Simulation summary

Task: estimate the r2SCAN result for the Ta-W-Mo compound Ta2W3Mo4 (P-3m1, #164).
Answer: volume 16 Å³ per atom

Q: What does r2SCAN give for Sm2CuS (Cmcm)?
A: The volume is 23 Å³ per atom.

Task: estimate the r2SCAN result for beta-ferric molybdate.
Answer: volume 16 Å³ per atom

Q: What does r2SCAN give for MgBe2Te3 (Cmc21)?
A: The volume is 26 Å³ per atom.

Task: estimate the r²SCAN+rVV10 result for scandium telluride (ScTe2) (P-3m1, #164).
Answer: volume 30 Å³ per atom

Task: estimate the PBEsol result for mu-Nb6Co7 (R-3m, #166).
Answer: volume 13 Å³ per atom

Q: What does r2SCAN give for the Ti-Co compound Ti5Co (Cmcm, #63)?
A: The volume is 16 Å³ per atom.

Q: What does r2SCAN give for CsLaMnSe3 (Cmcm)?
A: The volume is 34 Å³ per atom.